1. argutite (germanium oxide), F atom occupying an O lattice site adjacent to an As atom occupying a Ge lattice site (FO–AsGe), charge +1, spin 1/2, about Cs symmetry, nucleus: O with 2 Ge at 1.88 to 1.89 Å and 1 As at 1.93 Å, 1.93 Å from the atom with the most spin, mean of 2 alike: r2SCAN on HSE06 geometries (remark: this charge is never the stable one) ¹⁷O quadrupolar coupling constant CQ 8.09 MHz, Voronoi spin population of the atom 0.095 electrons
2. B at the Σ9 (114)[1-10] symmetric tilt grain boundary in fcc Ir, interstitial occupancy, solute areal density of 3.19×10¹⁴ cm⁻²: PBEsol+SOC + Landauer transport (remark: the same calculation in r2SCAN missed its lab check on pure metals' clean boundaries; a lower structure may exist; may not be converged) additional specific resistance due to the solute -0.030 fΩ m², specific resistance 0.554 fΩ m², mean electron reflection probability 51.9 %, specific Landauer conductance (per unit area) 0.9368 ×10¹⁵ S/m²
3. surface dissociation step SiCl3F* + * → SiCl3* + F* on Co/Si-terminated CoSi2(110): RPBE//rev-vdW-DF2 (remark: not checked against measurements) ΔE_rxn (species adsorbed separately) -0.25 eV
4. InGaZnO4 (amorphous), H that isn't a hydroxyl's at an O vacancy holding one H (charge 0; with one electron trapped on metals): LAK on r2SCAN geometries (remark: not checked against measurements; a learned potential made the glass; such forms are almost never the stable ones; most sites may ionize in a larger cell; some sites aren't minima in HSE06; some sites ionize in HSE06; some sites have a separate and much higher structure than the next lower charge's) mean isotropic hyperfine coupling constant of ¹H over the 3 sites bonded to 2 In 72 MHz, isotropic ¹H hfcc, average of the 3 sites where it's bound to 1 In and 1 Ga 70 MHz, isotropic ¹H hfcc, average of the 6 sites where it's bound to 1 In and 1 Zn 56 MHz, mean isotropic hyperfine coupling constant of ¹H over the 6 sites bonded to 2 Zn 63 MHz
5. LaCl3(10-10), reaction La* + Cl* + NH3(g) → La(NH2)* + HCl(g) at a top La atom (originally bonded to 8 Cl), 1.96 nm² cell: r2SCAN+rVV10 (remark: not checked against measurements) ligand-uptake reaction energy 1.25 eV
6. HfN in Fm-3m, Ca migration by the vacancy mechanism, on Hf's site, paired with a vacancy of Hf: r2SCAN meta-GGA Bader charge of Ca in the lowest-energy configuration 1.32 e, magnetic moment of the calcium atom in the minimum-energy configuration 0 μ_B, defect-induced volume change upon relaxation, lowest-energy state 0.5 Å3, shortest Ca–N interatomic distance in the most stable configuration 2.34 Å
7. Si–H bond scission by OH⁻(aq) in the SiGe model cluster SiH(GeH3)(OH)–H, 3 extra explicit H2O, [etchant] = 1 M, associative pathway: ωB97M-V/SMD//B3LYP-D4 (remark: this method missed its lab check; the change with temperature is unreliable) effective activation Gibbs energy at 80 °C (maximum rise above the lowest preceding minimum, reactants included) 58.3 kJ/mol, log10 of the Eyring rate constant per bond (s⁻¹) at 80 °C and 1 M etchant 4.3
8. amorphous In-Ga oxide (In:Ga = 2:1), 24 Ga atoms, defect-free, quenched sample 7: r2SCAN meta-GGA (remark: such values missed their lab check; a learned potential made the glass) absolute gallium-71 quadrupolar coupling C_Q averaged over all gallium atoms 19.4 MHz, average absolute nuclear quadrupole coupling constant (C_Q) of ⁷¹Ga for the 14 sites with 4-fold oxygen coordination 21.2 MHz, average absolute nuclear quadrupole coupling constant (C_Q) of ⁷¹Ga for the 10 sites with 5-fold oxygen coordination 16.8 MHz
9. a Si vacancy with added H near the interface of pseudomorphic Si0.75Ge0.25 on Si(001), 3.4 Å into the Si0.75Ge0.25 from interface 1: HSE06 hybrid DFT (remark: one site in one model; not checked against measurements) energy to release H into an interstitial site 8.3 Å into Si0.75Ge0.25, Fermi level mid-gap in Si0.75Ge0.25 2.16 eV, E_bind(H) w.r.t. H_i 8.3 Å into Si0.75Ge0.25, positive if bound, EF at CBM(Si0.75Ge0.25) 1.26 eV
10. a free-standing (001) film of 6 cation layers cut from antipolar orthorhombic (Pbca) ZrO2, indexed on a 10.1 × 5.3 × 5.1 Å cell, bare, doped with 2 La for Zr and 1 O vacancy per 53 Å² cell, dopants in the middle layers: LDA on r2SCAN+rVV10 geometries (remark: not checked against measurements; the doped film is only metastable) dopant solution energy (source: hexagonal La2O3, sink: monoclinic ZrO2) 0.233 eV per La, unsigned change in vacuum-level step relative to the undoped film 0.44 eV
11. hexagonal gallium(III) nitride, Sr atom occupying a Ga lattice site (SrGa), charge +1, spin 1, about Cs symmetry, nucleus: Ga with 4 N at 1.92 to 1.96 Å, 1.96 Å from the atom with the most spin, mean of 2 alike: DD-PBE0 on HSE06 geometries (remark: the isotropic part lacks core polarization) gallium-69 contact hyperfine constant -44.6 MHz, anisotropic part (A∥ − a_iso)/2 of the ⁶⁹Ga hyperfine interaction 0.89 MHz
12. aqueous [Mg(C2H5O7P2)(H2O)4]⁻ ion, octahedral, singlet, ligand bound by 2 phosphoryl O, protonated at alcohol O and phosphoryl O; ligand, in any protonation state: 1-hydroxyethane-1,1-diphosphonate: B3LYP-D4/C-PCM with 12 explicit outer waters mean Mg–O_phosphoryl distance 2.065 Å, average Mg–OH₂ bond length 2.115 Å, number of H-bonds donated by the solute to the outer waters 6, number of solute–outer water hydrogen bonds with the solute as acceptor 10